| Formula | Case | Theory | Remark | Zn 1s BE shift (initial state only) vs. mean Zn BE of the defect-free film [eV] | Zn 1s binding energy shift in the initial-state approximation, relative to the same atom without the defect [eV] |
|---|---|---|---|---|---|
| amorphous GaZnO_x (Ga/Zn = 1/5) | Zn atom (bonded to 4 O; 3.91 Å from the defect) at interstitial H (charge -1; as H on metal; nearest metals Zn at 1.6 Å, Zn at 1.7 Å, Zn at 2.4 Å, Zn at 2.4 Å and Zn at 3.0 Å) | r2SCAN | not checked against measurements; a learned potential made the glass; usually not the lowest form at this charge; without the cell's charged background, about 0.2 eV higher per unit of positive charge; with the core hole its sign may differ | -0.32 | -0.54 |
| amorphous In-Ga-Zn oxide (In:Ga:Zn = 2:1:3) | Zn atom (bonded to 4 O; 3.19 Å from the defect) at interstitial H (charge -1; as a hydroxyl; nearest metals Ga at 2.3 Å, In at 2.7 Å, Zn at 2.7 Å, In at 2.9 Å and In at 3.0 Å) | r2SCAN | not checked against measurements; a learned potential made the glass; the structure isn't a minimum in HSE06; it may ionize in a larger cell; metals trap two of the electrons, and in HSE06 such forms are almost never as stable as charge +1; without the cell's charged background, about 0.2 eV higher per unit of positive charge; with the core hole its sign may differ | 0.08 | -0.18 |
| amorphous GaZnO_x (Ga/Zn = 1/2) | Zn atom (bonded to 3 O; to 4 O without the defect; 2.66 Å from the defect) at an O vacancy holding one H (charge +1; as H on metal; the missing O was bonded to 4 Zn; nearest metals Zn at 1.7 Å, Zn at 2.0 Å, Zn at 2.2 Å, Zn at 2.7 Å and Zn at 3.2 Å) | r2SCAN | not checked against measurements; a learned potential made the glass; without the cell's charged background, about 0.2 eV higher per unit of positive charge; with the core hole its sign may differ | 0.84 | 0.65 |
| amorphous InZnO_x (In/Zn = 2/1) | Zn atom (bonded to 4 O; 3.92 Å from the defect) at an O vacancy (charge 0; the missing O was bonded to 3 In and 1 Zn; nearest metals In at 1.7 Å, In at 2.2 Å, Zn at 2.3 Å, In at 2.7 Å and Zn at 3.4 Å) | r2SCAN | not checked against measurements; a learned potential made the glass; it may ionize in a larger cell; with the core hole its sign may differ | 0.01 | -0.11 |